DFT results

| crystal | symmetry | method | remark | heat of formation [eV atom⁻¹] |
|---|---|---|---|---|
| ZnCd2Mg3S6 | P-4m2, No. 115 | PET-MAD-S 1.6 (machine-learned potential) | - | -1.28 |
| Pb4SnS3Se2 | I4/mmm, No. 139 | PET-OMat-S (machine-learned potential) | - | -0.52 |
| AgBC4As4 | P-43m | DFT (r2SCAN) | - | 1.21 |
| SnZrS2Se2 | C2/m, No. 12 | vdW-DF3-opt2 | - | -0.90 |
| MoNb2O8 | C2/m, No. 12 | DFT (r2SCAN) | - | -2.60 |
| Co4Hf5Ge | P4/mmm, No. 123 | hybrid DFT (HSE06) | doubtful: it includes the strain energy of another functional's geometry | -0.42 |
| Zn3Hg2Se4Te | R3m, No. 160 | DFT (LDA) | doubtful: it includes the strain energy of another functional's geometry | -0.32 |
| WZnCa2O6 | R3, No. 146 | hybrid DFT (HSE06) | - | -2.51 |
| MgAg4As2 | R-3m | vdW-DF-cx | doubtful: it includes the strain energy of another functional's geometry | -0.06 |
| PtMn5 | Pmmm, No. 47 | SevenNet-l3i5 (machine-learned potential) | - | -0.06 |
| Ta2SnS2Se4 | P3m1 | PET-OMat-S (machine-learned potential) | doubtful: it includes the strain energy of another functional's geometry | -0.55 |
| CaAl2Po4 | I422 | DFT (r2SCAN) | - | -0.65 |
| GaInSTe | R3m, No. 160 | r2SCAN+D3(BJ) | - | -0.57 |
| CuV2 | P-3m1, No. 164 | DFT (r2SCAN) | - | 0.19 |
| SnI3Br | Pmn2_1, No. 31 | TM | doubtful: it includes the strain energy of another functional's geometry | -0.69 |
| InAlPt | P4/nmm, No. 129 | PET-OMat-S (machine-learned potential) | - | -0.68 |
| Al5BN5P | Cm | PET-MAD-S 1.6 (machine-learned potential) | - | -1.05 |
| AuAlSiSe4 | I-4 | RPA@r2SCAN | - | -0.57 |
| InCu2AgAu2 | P-6m2, No. 187 | SevenNet-l3i5 (machine-learned potential) | - | -0.01 |
| AuZr4AsO2 | P-6m2, No. 187 | DFT-PBEsol | - | -1.64 |
| WMo2S6 | P-6m2 | BEEF-vdW | - | -0.88 |
| PdLa2 | Pnma, No. 62 | mBEEF | - | -0.64 |
| ZnMgSSe | P2/m, No. 10 | DFT (r2SCAN) | - | -1.07 |
| SrZn3Ga | I4mm | MS2 | doubtful: it includes the strain energy of another functional's geometry | -0.27 |
| CoMn2Ge | F-43m, No. 216 | DFT (LDA) | doubtful: it includes the strain energy of another functional's geometry | 0.11 |
| Pb3Mg2S5 | C2/m | DFT-PBEsol | - | -0.85 |
| Ag2HgGeSe2Te2 | P1 | PET-MAD-S 1.6 (machine-learned potential) | - | -0.13 |
| Zn2Fe4HfGe | P4/mmm, No. 123 | DFT (r2SCAN) | - | 0.09 |
| Sc2Sr3BaO6 | C2, No. 5 | SevenNet-l3i5 (machine-learned potential) | - | -2.64 |
| YCa3Te4 | Cmmm, No. 65 | PET-OMAD-S (machine-learned potential) | - | -1.59 |
| TiCoAl | P-62m | DFT-PBEsol | - | -0.53 |
| ThK4S4 | C2/m, No. 12 | DFT (r2SCAN) | - | -1.71 |